Simulation summary

## CaTiO$_{3}$ (perovskite, 8 f.u. cell, 6 La in place of Ca, 6 Al in place of Ti), single quasirandom atomic arrangement, relaxed to σ$_{ij}$ = 0
HSE06 on r²SCAN+rVV10 geometries results
remark: not checked against measurements
total energy relative to the perovskite end members (0.25 CaTiO$_{3}$ + 0.75 LaAlO$_{3}$): 52.6 meV per formula unit